Simulation summary

| Crystal | Space group | Functional | Remark | Result |
|---|---|---|---|---|
| ordered CdS0.25Se0.25Te0.5 | Amm2 | Stillinger-Weber (force field) | - | isotropic shear modulus μ (Hill approximation) 25.36 GPa; modulus of elasticity (Hill average) 64.74 GPa; Γ-point frequency of the computational cell's topmost phonon branch 347.7 cm^-1; polycrystalline Poisson's ratio ν (Hill average) 0.276; speed of sound (longitudinal, polycrystalline) 3.809 km/s; polycrystalline transverse sound velocity 2.117 km/s |
| GaRhZr4 | I422 | PET-OMat-S (machine-learned potential) | - | isotropic shear modulus μ (Hill approximation) 27.72 GPa; modulus of elasticity (Hill average) 76.73 GPa; C11 148.4 GPa; C12 102.1 GPa; C13 83.59 GPa; C33 157.2 GPa |
| OSSb2Se | C2/m | SevenNet-0+D3(BJ) (machine-learned potential) | - | isotropic shear modulus μ (Hill approximation) 14.24 GPa; modulus of elasticity (Hill average) 37.17 GPa; polycrystalline Poisson's ratio ν (Hill average) 0.305 |
| ordered Mg0.8Zn0.2S0.4Te0.2Se0.4 | Cm | MACE-MPA-0 (machine-learned potential) | - | isotropic shear modulus μ (Hill approximation) 17.91 GPa; modulus of elasticity (Hill average) 47.57 GPa; Γ-point frequency of the computational cell's topmost phonon branch 338.5 cm^-1; mixing enthalpy with respect to Imm2 Mg4ZnS2Se3 and Imm2 Mg4ZnS2Te3 16.14 meV/atom; polycrystalline Poisson's ratio ν (Hill average) 0.328; speed of sound (longitudinal, polycrystalline) 4.640 km/s |
| ordered Ga1.5Al0.5AsBi | P3m1 | PET-OMat-S (machine-learned potential) | - | isotropic shear modulus μ (Hill approximation) 23.12 GPa; modulus of elasticity (Hill average) 59.11 GPa; C11 76.50 GPa; C12 32.84 GPa; C13 24.31 GPa; C33 84.34 GPa |
| FeIrSi8 | Cmmm | SevenNet-0 (machine-learned potential) | - | isotropic shear modulus μ (Hill approximation) 31.28 GPa; modulus of elasticity (Hill average) 86.68 GPa; polycrystalline Poisson's ratio ν (Hill average) 0.385; speed of sound (longitudinal, polycrystalline) 5.670 km/s; polycrystalline transverse sound velocity 2.449 km/s; Debye temperature from elastic wave velocities 333.6 K |
| Ge2Ni3Ru | P4mm | PET-OMat-S (machine-learned potential) | - | isotropic shear modulus μ (Hill approximation) 29.04 GPa; modulus of elasticity (Hill average) 82.77 GPa; C11 193.8 GPa; C12 192.6 GPa; C13 147.2 GPa; C33 300.8 GPa |
| InKMg2S4 | I-42m | PBEsol | - | isotropic shear modulus μ (Hill approximation) 11.84 GPa; modulus of elasticity (Hill average) 31.82 GPa; C11 91.89 GPa; C12 42.59 GPa; C13 34.39 GPa |
| BrI2InPb | Cm | PET-MAD-S 1.6 (machine-learned potential) | - | isotropic shear modulus μ (Hill approximation) 5.34 GPa; modulus of elasticity (Hill average) 13.38 GPa; polycrystalline Poisson's ratio ν (Hill average) 0.253; speed of sound (longitudinal, polycrystalline) 1.764 km/s; polycrystalline transverse sound velocity 1.015 km/s; Debye temperature from elastic wave velocities 96.53 K |
| CsI6Sb | R-3m | PBEsol+D3(BJ) | - | isotropic shear modulus μ (Hill approximation) 9.06 GPa; modulus of elasticity (Hill average) 24.03 GPa; polycrystalline Poisson's ratio ν (Hill average) 0.326; speed of sound (longitudinal, polycrystalline) 2.564 km/s; polycrystalline transverse sound velocity 1.304 km/s; Debye temperature from elastic wave velocities 127.7 K |
| Co2GaLiO4 | I-42m | PBEsol | not the ground state | isotropic shear modulus μ (Hill approximation) 32.84 GPa; modulus of elasticity (Hill average) 90.06 GPa; C11 126.9 GPa; C12 100.7 GPa; C13 113.7 GPa; C33 159.7 GPa |
| BaAgZn2Ga | Imm2 | MACE-MPA-0 (machine-learned potential) | - | isotropic shear modulus μ (Hill approximation) 14.10 GPa; modulus of elasticity (Hill average) 37.56 GPa; polycrystalline Poisson's ratio ν (Hill average) 0.332; speed of sound (longitudinal, polycrystalline) 2.978 km/s; polycrystalline transverse sound velocity 1.494 km/s; Debye temperature from elastic wave velocities 174.3 K |
| NbNi3Pt6Sc2 | C2/m | SevenNet-l3i5 (machine-learned potential) | - | isotropic shear modulus μ (Hill approximation) 62.49 GPa; modulus of elasticity (Hill average) 169.5 GPa; Γ-point frequency of the computational cell's topmost phonon branch 254.4 cm^-1; mixing enthalpy with respect to P4/mmm ScPt2Ni and P4/mmm NbPt2Ni -32.07 meV/atom; polycrystalline Poisson's ratio ν (Hill average) 0.356; speed of sound (longitudinal, polycrystalline) 4.465 km/s |
| Ba3SiO5 | P-43m | MACE-MPA-0+D3(BJ) (machine-learned potential) | - | isotropic shear modulus μ (Hill approximation) 31.93 GPa; modulus of elasticity (Hill average) 83.79 GPa; C11 106.9 GPa; C12 57.99 GPa; C44 38.20 GPa; polycrystalline Poisson's ratio ν (Hill average) 0.312 |
| Bi3O8Sb | P-1 | MACE-MPA-0 (machine-learned potential) | - | isotropic shear modulus μ (Hill approximation) 47.30 GPa; modulus of elasticity (Hill average) 121.3 GPa; Γ-point frequency of the computational cell's topmost phonon branch 668.8 cm^-1; mixing enthalpy with respect to C2/c BiO2 and C2/c SbO2 -101.4 meV/atom; polycrystalline Poisson's ratio ν (Hill average) 0.282; speed of sound (longitudinal, polycrystalline) 4.395 km/s |
| MoNb3Ru2 | P4/mmm | HSE06 | - | isotropic shear modulus μ (Hill approximation) 111.4 GPa; modulus of elasticity (Hill average) 291.1 GPa; C11 455.8 GPa; C12 158.9 GPa; C13 146.4 GPa; C33 446.1 GPa |
| AsGaIn2Sb2 | P3m1 | SevenNet-0+D3(BJ) (machine-learned potential) | - | isotropic shear modulus μ (Hill approximation) 13.55 GPa; modulus of elasticity (Hill average) 36.88 GPa; C11 61.45 GPa; C12 34.59 GPa; C13 34.30 GPa; C33 69.48 GPa |
| In2Al5As4Bi3 | R3m | PBEsol | - | isotropic shear modulus μ (Hill approximation) 22.72 GPa; modulus of elasticity (Hill average) 59.48 GPa; C11 85.71 GPa; C12 37.09 GPa; C13 31.27 GPa; C33 96.71 GPa |
| Ba2H3Cl | P-3m1 | PBEsol | - | isotropic shear modulus μ (Hill approximation) 19.49 GPa; modulus of elasticity (Hill average) 49.42 GPa; C11 72.88 GPa; C12 25.45 GPa; C13 20.92 GPa |
| ordered Ca2Ta0.5Nb0.5N3 | C2 | PET-OMat-S (machine-learned potential) | - | isotropic shear modulus μ (Hill approximation) 52.90 GPa; modulus of elasticity (Hill average) 138.1 GPa; polycrystalline Poisson's ratio ν (Hill average) 0.305; speed of sound (longitudinal, polycrystalline) 6.414 km/s; polycrystalline transverse sound velocity 3.396 km/s; Debye temperature from elastic wave velocities 451.9 K |
| ZnMoN2 | P63/mmc | PBEsol | - | isotropic shear modulus μ (Hill approximation) 114.3 GPa; modulus of elasticity (Hill average) 301.4 GPa; C11 532.6 GPa; C12 202.3 GPa; C13 138.8 GPa |
| ordered Mg0.75Zn0.25Se0.5Te0.5 | R3m | PET-OMat-S (machine-learned potential) | - | isotropic shear modulus μ (Hill approximation) 15.54 GPa; modulus of elasticity (Hill average) 41.32 GPa; C11 65.69 GPa; C12 30.39 GPa; C13 25.67 GPa; C33 69.46 GPa |
| BrH4ILi2O2 | Pmm2 | PBEsol | - | isotropic shear modulus μ (Hill approximation) 12.19 GPa; modulus of elasticity (Hill average) 31.39 GPa; polycrystalline Poisson's ratio ν (Hill average) 0.288; speed of sound (longitudinal, polycrystalline) 3.617 km/s; polycrystalline transverse sound velocity 1.974 km/s |
| Cu4PtTa | F-43m | EAM (force field) | - | isotropic shear modulus μ (Hill approximation) 66.39 GPa; modulus of elasticity (Hill average) 177.7 GPa; C11 256.1 GPa; C12 146.8 GPa; C44 75.64 GPa; polycrystalline Poisson's ratio ν (Hill average) 0.338 |